Simulation summary

At the PBEsol level, the (010) surface of Cu2SbTe3 [Cc] (7.3 Å film) shows a surface energy per unit area of 0.2 J/m².
According to r2SCAN, SrLa$_{5}$Au$_{6}$(010) surface [Cmmm, orthorhombic] (7.9 Å film) has a surface energy per unit area of 0.8 J/m².
At the rigid-ion Morse (force field) level, the (10-11) surface of SrO [P63/mmc] (11.9 Å film) shows a surface energy per unit area of 0.9 J/m².
At the HSE06 level, Sc$_{3}$BC$_{3}$(110) surface [P4/mmm, tetragonal] (7.0 Å film) (remark: doubtful: it includes the strain energy of another functional's geometry) shows a surface energy per unit area of 1.2 J/m².
According to HSE06, HgZn$_{2}$SSe$_{2}$(010) surface [Imm2, orthorhombic] (6.1 Å film) has a surface energy per unit area of 0.3 J/m².
At the r2SCAN+rVV10 level, the (100) surface of ScMnPt2 [I4/mmm] (6.1 Å film) (remark: doubtful: it includes the strain energy of another functional's geometry) shows a surface energy per unit area of 1.9 J/m².
According to r2SCAN, TiAu$_{2}$Zn$_{2}$(110) surface [Cmcm, orthorhombic] (8.2 Å film) has a surface energy per unit area of 1.4 J/m².
At the HSE06 level, EuRu$_{2}$As$_{2}$(101) surface [I4/mmm, tetragonal] (7.7 Å film) (remark: doubtful: it includes the strain energy of another functional's geometry) shows a surface energy per unit area of 1.5 J/m².
At the HSE12s level, Mn$_{3}$Ga(10-10) surface [P6$_{3}$/mmc, hexagonal] (13.2 Å film) (remark: not the ground state; doubtful: it includes the strain energy of another functional's geometry) shows a surface energy per unit area of 0.1 J/m².
At the SG4 level, the (100) surface of Ba2Cu2O3 [C2/m] (19.4 Å film) shows a surface energy per unit area of 0.5 J/m².
According to r2SCAN, the (10-10) surface of Ba2Mg6Sn3 [P-62m] (22.7 Å film) has a surface energy per unit area of 0.6 J/m².
At the PBEsol level, NbRuNiAl(110) surface [F-43m, cubic] (8.6 Å film) shows a surface energy per unit area of 2.1 J/m².